DFT results

Q: What does r2SCAN meta-GGA give for LaBi (Fm-3m) (no spin)?
A: The mass density is 7.82 g/cm3, the cohesive energy is 4.42 eV per atom and the electronic density of states at the Fermi level N(E$_F$) is 0.066 per eV per atom.

Task: estimate the HSE06 hybrid DFT result for Be$_4$LiP$_3$ (Cmcm).
Answer: formation enthalpy -0.5 eV per atom